Simulation summary

| crystal | space group | system | method | remark | specific surface energy [J/m²] | observed |
|---|---|---|---|---|---|---|
| monoclinic gallia(100) slab | - | 11.8 Å thick film | LDA | - | 0.7 | - |
| calcium difluoride (CaF<sub>2</sub>) | Fm-3m | (111) slab, 12.7 Å thick film | LDA | doubtful: it includes the strain energy of another functional's geometry | 0.6 | surface energy = 0.45 J/m² (single crystal, (111) face, low temperature, cleavage) |
| AgGaNBr | R3m | (11-20) surface, 6.6 Å film | r2SCAN | - | 0.5 | - |
| HfZrC<sub>2</sub>(11-20) slab | R-3m | 9.9 Å thick film | PBE | - | 3.4 | - |
| NaAgClBr | R3m | (11-20) surface, 4.1 Å film | LDA | doubtful: it includes the strain energy of another functional's geometry | 0.4 | - |
| HfZr<sub>2</sub>MoC<sub>4</sub>(010) slab | Cm | 4.9 Å thick film | PBE | - | 3.0 | - |
| GaB2N3 | Imm2 | (100) surface, 8.2 Å film | PBEsol | - | 1.8 | - |
| Mn<sub>2</sub>Fe<sub>2</sub>Co(100) slab | C2/m | 5.7 Å thick film | MEAM (force field) | - | 1.8 | - |
| WC-type niobium mononitride(11-20) slab | P-6m2 | 5.9 Å thick film | LDA | doubtful: it includes the strain energy of another functional's geometry | 3.3 | - |
| InB<sub>2</sub>P<sub>3</sub>(100) slab | Imm2 | 5.1 Å thick film | PBEsol | - | 1.1 | - |
| MgZnO<sub>2</sub>(11-20) slab | P3m1 | 9.8 Å thick film | PBEsol | - | 1.2 | - |
| Al2NP | P3m1 | (11-20) surface, 3.5 Å film | PBE | doubtful | 0.4 | - |
| wurtzite mercuric sulfide(10-10) slab | - | 7.2 Å thick film | PET-OMat-S (machine-learned potential) | - | 0.1 | - |
| rock-salt magnesium selenide(001) slab | Fm-3m | 8.2 Å thick film | rSCAN | - | 0.4 | - |
| dhcp Al | P63/mmc | (0001) surface, 16.4 Å film | EAM (force field) | - | 0.9 | Al (fcc, Fm-3m): mean surface energy = 1.085 J/m² (polycrystal) |
| α-zirconium monosilicide(010) slab | - | 5.7 Å thick film | PW91 | doubtful: it includes the strain energy of another functional's geometry | 1.8 | - |